Calculated properties

When strontium zinc silicide (Sr2ZnSi) (space group Amm2) is calculated with r2SCAN, the wavelength of the reflectance dip is 400 nm and the reflectance at the dip minimum is 37 %.

When Ag3BS4 (space group Pmn21) is calculated with r2SCAN, the wavelength of the reflectance dip is 490 nm and the reflectance at the dip minimum is 8 %.

We ran r2SCAN on HfNbSi2P2 (space group P4mm) and found that its wavelength of the reflectance dip is 720 nm and its reflectance at the dip minimum is 42 %.

We ran r2SCAN on Y8C3NSe3 (space group R-3m) and found that its wavelength of the reflectance dip is 420 nm and its reflectance at the dip minimum is 23 %.

When intermetallic Y2MgGa (space group P4/mmm) is calculated with r2SCAN, the wavelength of the reflectance dip is 510 nm and the reflectance at the dip minimum is 50 %.

When intermetallic RuIrGa2 (space group Fm-3m) is calculated with r2SCAN, the wavelength of the reflectance dip is 710 nm and the reflectance at the dip minimum is 29 %.

When yttrium scandium tin carbide (Y3ScSn2C) (space group Immm) is calculated with r2SCAN, the wavelength of the reflectance dip is 410 nm and the reflectance at the dip minimum is 35 %.

When Cu5ZnAl2 (space group P4/mmm) is calculated with r2SCAN, the wavelength of the reflectance dip is 590 nm and the reflectance at the dip minimum is 26 %.

When intermetallic Sc3Ni2IrAl3 (space group P-62m) is calculated with r2SCAN, the wavelength of the reflectance dip is 440 nm and the reflectance at the dip minimum is 46 %.

When LuIrSn (space group P-62m) is calculated with r2SCAN, the wavelength of the reflectance dip is 640 nm and the reflectance at the dip minimum is 35 %.

We ran r2SCAN on intermetallic EuNi2Cu3 (space group P6/mmm) and found that its wavelength of the reflectance dip is 520 nm and its reflectance at the dip minimum is 52 %.

We ran r2SCAN on Ca2MgAu3Zn4 (space group P-4m2) and found that its wavelength of the reflectance dip is 700 nm and its reflectance at the dip minimum is 75 %.

When Hf2GeSb (space group P63/mmc) is calculated with r2SCAN, the wavelength of the reflectance dip is 400 nm and the reflectance at the dip minimum is 42 %.

We ran r2SCAN on NbS (space group P-6m2) and found that its wavelength of the reflectance dip is 660 nm and its reflectance at the dip minimum is 28 %.

When scandium cobalt silicide (ScCo6Si6) (space group P6/mmm) is calculated with r2SCAN, the wavelength of the reflectance dip is 580 nm and the reflectance at the dip minimum is 33 %.

When Ca2ScIr4Ge3 (space group P-4m2) is calculated with r2SCAN, the wavelength of the reflectance dip is 490 nm and the reflectance at the dip minimum is 42 %.

We ran r2SCAN on intermetallic BaPdPtZn (space group R3m) and found that its wavelength of the reflectance dip is 540 nm and its reflectance at the dip minimum is 41 %.

We ran r2SCAN on intermetallic SrRuSn3 (space group I4mm) and found that its wavelength of the reflectance dip is 410 nm and its reflectance at the dip minimum is 41 %.

When LiMgPtSn (space group F-43m) is calculated with r2SCAN, the wavelength of the reflectance dip is 570 nm and the reflectance at the dip minimum is 6 %.

We ran r2SCAN on intermetallic ScCu2Zn (space group Fm-3m) and found that its wavelength of the reflectance dip is 490 nm and its reflectance at the dip minimum is 30 %.

We ran r2SCAN on intermetallic Y2NiCu3Al4 (space group P-4m2) and found that its wavelength of the reflectance dip is 410 nm and its reflectance at the dip minimum is 38 %.

We ran r2SCAN on antiperovskite Ce3InC and found that its wavelength of the reflectance dip is 440 nm and its reflectance at the dip minimum is 41 %.

We ran r2SCAN on intermetallic LaRhPt (space group P-6m2) and found that its wavelength of the reflectance dip is 420 nm and its reflectance at the dip minimum is 53 %.

When scandium platinum selenide (Sc6PtSe2) (space group P-62m) is calculated with r2SCAN, the wavelength of the reflectance dip is 460 nm and the reflectance at the dip minimum is 36 %.

When Y4Te3S (space group Cmmm) is calculated with r2SCAN+rVV10, the wavelength of the reflectance dip is 400 nm and the reflectance at the dip minimum is 20 %.

We ran r2SCAN on Hf3Cu2Zn4 (space group C2/m) and found that its wavelength of the reflectance dip is 410 nm and its reflectance at the dip minimum is 40 %.

We ran r2SCAN on intermetallic ScCu12 (space group I4/mmm) and found that its wavelength of the reflectance dip is 480 nm and its reflectance at the dip minimum is 58 %.

When barium nickel arsenide (BaNiAs2) (space group Cmcm) is calculated with r2SCAN, the wavelength of the reflectance dip is 400 nm and the reflectance at the dip minimum is 35 %.

When Mg6InGa (space group P4/mmm) is calculated with r2SCAN, the wavelength of the reflectance dip is 520 nm and the reflectance at the dip minimum is 78 %.

We ran r2SCAN on intermetallic LaZnGa3 (space group I4mm) and found that its wavelength of the reflectance dip is 480 nm and its reflectance at the dip minimum is 58 %.

We ran r2SCAN on nickel aluminum silicide (Ni2Al2Si) (space group Pmmn) and found that its wavelength of the reflectance dip is 600 nm and its reflectance at the dip minimum is 34 %.

We ran r2SCAN on calcium magnesium zinc germanide (Ca2MgZn3Ge4) (space group P-4m2) and found that its wavelength of the reflectance dip is 750 nm and its reflectance at the dip minimum is 42 %.